crystal & symmetry & case & functional & calculated Eg (direct) [eV] \\
\hline
TeSe₃O₈ & Pm & uniaxial strain ∥ [010]: +1% & rev-vdW-DF2 & 3.334 \\